zirconium titanium arsenide (Zr3Ti2As3) (space group P6_3/mcm) / DFT-r2SCAN / calculated electronic band gap: 0.00 eV
yttrium copper oxide (Y4Cu4O9) (space group R3m) / DFT-r2SCAN / calculated electronic band gap: 0.63 eV
tetragonal scheelite BiO4V (space group I4_1/a) / r2SCAN+rVV10 / calculated electronic band gap: 2.37 eV
AuCO3Rb (space group Cmmm) / HSE06+D3 / calculated electronic band gap: 1.82 eV
BBa2BrO3 (space group P-3m1) / DFT-r2SCAN / calculated electronic band gap: 3.97 eV
F2Li6MgMoO6 (space group Fm-3m) / DFT-HSE06 / calculated electronic band gap: 3.93 eV
cesium gold arsenide (CsAu2As) (space group Imma), start: HSE06 / GW (G0W0@HSE06) / calculated electronic band gap: 2.25 eV
B3GeNa (space group Cmcm) / DD-RSH-CAM with spin-orbit coupling / calculated electronic band gap: 1.22 eV
sodium nickel beryllium arsenide (NaNi2BeAs) (space group P4/nmm) / DFT-HSE06 / calculated electronic band gap: 0.00 eV
Ra2CdAs2 (space group Pnma) / DFT-HSE06 / calculated electronic band gap: 0.66 eV
aluminum telluride (Al2Te5) (space group I4/m) / DFT-HSE06 / calculated electronic band gap: 1.79 eV
yttrium platinum germanide (Y2PtGe3) (space group P6/mmm) / r2SCAN+rVV10 / calculated electronic band gap: 0.00 eV